{"formula": "antiperovskite Ca₃NSb", "xc": "r²SCAN", "net magnetic moment [μB per atom]": 0.00}
{"formula": "Cs₄O₈Th₃", "sg": "#166", "xc": "r²SCAN", "density [g/cm³]": 6.54, "energy above competing phases [meV/atom]": 191, "cohesive energy [eV/atom]": 5.69}
{"formula": "LiRaF3", "sg": "Pm-3m", "xc": "r²SCAN", "electronic permittivity by r2SCAN": 2.55}
{"formula": "palladium diselenide (PdSe₂)", "sg": "#58", "xc": "isotropic Eliashberg theory in PBEsol", "superconducting temperature by isotropic Eliashberg theory [K]": 5.0}
{"formula": "NaSiC2", "sg": "P-3m1", "case": "gap: HSE06, wavelength: 589, thickness: 500", "xc": "an independent-particle absorption spectrum (r2SCAN, shifted to HSE06's gap)", "computed height of the onset of absorption above the band gap [eV]": 0.00, "refractive index at 589 nm": 2.52, "birefringence at 589 nm": 0.152}
{"formula": "GeI₄In₂", "sg": "#55", "xc": "HSE06 with spin-orbit coupling", "excess of the least direct gap over the band gap by HSE06 with spin-orbit coupling [eV]": 0.35, "narrowing of HSE06's band gap by spin-orbit coupling [eV]": 0.09}
{"formula": "ZnAl2", "sg": "Pnma", "case": "compare: mixture", "xc": "RPBE", "volume in RPBE [Å³ per atom]": 16.58, "formation energy in RPBE [eV per atom]": 0.031}
{"formula": "LaCrF6", "sg": "R-3", "xc": "harmonic phonons (r2SCAN+U, with PBE+U's Born charges)", "lowest optical phonon at Γ (negative if imaginary) by r2SCAN+U [cm⁻¹]": 104, "highest phonon at Γ without the LO shift by r2SCAN+U [cm⁻¹]": 580, "lowest phonon among the waves that double the cell (negative if imaginary) by r2SCAN+U [cm⁻¹]": 73, "most imaginary phonon (negative, or 0 if there is none) by r2SCAN+U [cm⁻¹]": 0, "top of the phonon spectrum by r2SCAN+U [cm⁻¹]": 634, "mean phonon frequency by r2SCAN+U [cm⁻¹]": 292}
{"formula": "Nb2CSb2", "sg": "P-3m1", "xc": "r2SCAN+rVV10", "density [g/cm³]": 7.57, "energy above competing phases [meV/atom]": 78, "cohesive energy [eV/atom]": 5.77, "states at Fermi level [per eV per atom]": 0.43}
{"formula": "GeK₂Se₄Ti", "sg": "#70", "xc": "r2SCAN+rVV10", "net magnetic moment [μB per atom]": 0.00}
{"formula": "H₂Si₄Th₃", "sg": "#189", "xc": "r²SCAN", "volume [Å³ per atom]": 19.7}
{"formula": "AgCaLi", "sg": "#62", "case": "wavelength: 350, thickness: 10", "xc": "GGA-PBEsol", "least plasma energy over polarisations [eV]": 3.87, "ratio of the second-greatest to the greatest of the three principal plasma energies": 0.91, "width of the clear window above the lowest plasmon [eV]": 0.00, "reflectance at 350 nm [%]": 48, "plasmonic quality −ε1/ε2 at 350 nm": 0.95, "lightness L*": 90}
{"formula": "IrOsP", "sg": "#216", "xc": "r2SCAN, from the optical spectrum", "plasma energy of the free electrons [eV]": 8.62}
{"formula": "BiCa₂O₆V", "sg": "#36", "xc": "r²SCAN", "computed band gap [eV]": 3.26}
{"formula": "cesium hexabromobismuthate(III) (Cs₃BiBr₆)", "sg": "#14", "xc": "r2SCAN, of the electrons alone", "birefringence": 0.026, "refractive index": 1.755}
{"formula": "B₂Li₂Zn", "sg": "#166", "xc": "r²SCAN", "volume [Å³ per atom]": 11.9}